Calculated properties

We ran RPBE ΔSCF on r²SCAN+rVV10 geometries on a surface Mo atom (bonded to O and 10 Mo, and to 2 O of the adsorbate; 1.0 Å below the adsorbate-free surface's top heavy atom) beside reacted 2,2,6,6-tetramethyl-3,5-heptanedione (enol) (split into C11H19O2 (on Mo) and H (on O)) on Mo(110)-(2×1) with 0.5 ML of O in threefold hollow sites (surface concentration Γ = 0.55 nm⁻²) (remark: its lab check passed, but had no case like this; other products may be lower) and found that its binding energy of the Mo 3d5/2 photoemission line (zero at the Fermi level, calibrated using one measured line) is 228.37 eV and its Mo 3d5/2 CLS relative to the substrate component is 0.47 eV.